First-principles data

FeNi2 (001) (space group Cmcm, #63), slab: large
functional: RPBE
DFT-RPBE adsorption energy E_ads of O: 0.04 eV

Ni(NO3)2 (space group P-1)
functional: r²SCAN+U+rVV10
largest atomic magnetic moment: 1.70 μ_B
μ_0M: 0.00 T
FM stabilisation energy against the most favourable competing order: -5 meV per magnetic atom

PdAg2S (space group Cmcm), (110) surface
functional: r²SCAN
work function Φ: 4.16 eV

In4SSe7Zn2 (space group R3m, #160)
functional: r²SCAN
bulk elastic modulus: 65 GPa